| crystal | system | functional | remark | result |
|---|---|---|---|---|
| scission of surface-bound HCOOH into surface-bound HCO and OH on Ni(111) | - | r²SCAN+rVV10//rev-vdW-DF2 | not checked against measurements | reaction energy relative to isolated adsorbed species, without coadsorbate interactions -0.48 eV |
| m-HfO2 (100) slab in vacuum (P21/c, 6 cation layers) | adsorbate density 1 H2O/27 Å² on each face | PBEsol on r²SCAN+rVV10 geometries | the same calculation in r2SCAN+rVV10 missed its lab check | surface energy γ (mean of both faces, relative to the crystal and free H2O at 0 K) 0.71 J m⁻²; integral adsorption energy per H2O, starting from the uncovered film (negative for exothermic uptake) -1.875 eV |
| gaseous Hf(NCO)4 | name: tetrakis(isocyanato)hafnium | ωB97M-V//ωB97X-D3(BJ) | - | cation relaxation energy (E_relaxed − E_neutral geometry) -0.39 eV; anion energy change on optimisation from the neutral molecule's geometry -0.61 eV |
| 3C-SiC (F-43m) at a substitutional Al doping level of 7.6×10²⁰/cm³ (1.56% of C sites) | without spin-orbit coupling, periodic arrangement of neutral dopant atoms, undoped bulk r2SCAN cell dimensions | LAK on r²SCAN geometries | not checked against measurements | Al share of the CB edge 1.4 %; conduction band edge spin splitting (minority minus majority) 0.011 eV |